r2SCAN+rVV10+SOC run on Ti2MoRu (space group No. 225) finished: DOS near EF (about ±0.2 eV) = 0.920 states/eV per atom, ⟨vF⟩ = 4.872 10⁵ m/s
DFT-PBEsol run on Y3InN (space group Pm-3m) finished: DOS near EF (about ±0.2 eV) = 0.379 states/eV per atom, GH = 70.08 GPa, Young's modulus E in the Hill approximation = 168.5 GPa, C11 = 193.6 GPa, C12 = 44.71 GPa, C44 = 67.30 GPa
MS-PBEl run on AuZn3 (space group Pm-3m) finished: DOS near EF (about ±0.2 eV) = 0.233 states/eV per atom, ⟨vF⟩ = 13.63 10⁵ m/s
DFT-HSE06 run on Ge2SSe2Te (space group No. 156) finished: DOS near EF (about ±0.2 eV) = 0.253 states/eV per atom
DFT (LDA) run on WTaSi2 (space group No. 187) finished: DOS near EF (about ±0.2 eV) = 0.466 states/eV per atom, ⟨vF⟩ = 4.797 10⁵ m/s
LAK run on CdLaYAl (space group F-43m) finished: DOS near EF (about ±0.2 eV) = 0.643 states/eV per atom, ⟨vF⟩ = 3.788 10⁵ m/s
r2SCAN+SOC run on LaCuGa2Al4 (space group No. 123) finished: DOS near EF (about ±0.2 eV) = 0.228 states/eV per atom
DFT-HSE06 run on rutile-type IrO2 finished: DOS near EF (about ±0.2 eV) = 0.386 states/eV per atom
vdW-DF3-opt2 run on Pd4GeSi (space group P4mm), on the lattice of Ni4GeSi finished: DOS near EF (about ±0.2 eV) = 0.126 states/eV per atom
DFT-PBEsol run on C49 HfSi2 (space group Cmcm), +1% biaxial strain in the (010) plane finished: DOS near EF (about ±0.2 eV) = 0.243 states/eV per atom, E(ε) − E(0) = 3.001 meV per atom, average of the two in-plane principal stresses (tension taken as positive) = 2.966 GPa
DFT-HSE06 run on Sc4SbTe4 (space group No. 12) finished: DOS near EF (about ±0.2 eV) = 0.274 states/eV per atom
DFT-r2SCAN run on Mo2NiRh (space group Pmm2) finished: DOS near EF (about ±0.2 eV) = 0.740 states/eV per atom, ⟨vF⟩ = 4.123 10⁵ m/s, directionally averaged bare plasma frequency = 5.572 eV, directionally averaged resistivity–mean free path product = 8.121 10⁻¹⁶ Ω m²
DFT (LDA) run on GaAlNAs (space group No. 160), strained +1.2% in shear between [0001] and [11-20] finished: DOS near EF (about ±0.2 eV) = 0.155 states/eV per atom, ⟨vF⟩ = 5.113 10⁵ m/s, E(ε) − E(0) = 0.268 meV per atom, τ = 0.454 GPa
WC run on CaRu2Sb2 (space group I4/mmm) finished: DOS near EF (about ±0.2 eV) = 0.370 states/eV per atom
DFT-HSE06 run on ZrAg3 (space group No. 194) finished: DOS near EF (about ±0.2 eV) = 0.620 states/eV per atom, C11 = 100.5 GPa, C12 = 129.5 GPa, C13 = 69.74 GPa, C33 = 189.1 GPa, C44 = 38.45 GPa
DFT-PBEsol run on Ca3AuSn2 (space group No. 123) finished: DOS near EF (about ±0.2 eV) = 0.468 states/eV per atom, directionally averaged bare plasma frequency = 5.508 eV, in-plane Drude plasma frequency = 6.279 eV, c-axis Drude plasma frequency = 3.487 eV, directionally averaged resistivity–mean free path product = 14.30 10⁻¹⁶ Ω m², basal-plane resistivity scaling figure of merit (ρ0λ) = 11.36 10⁻¹⁶ Ω m²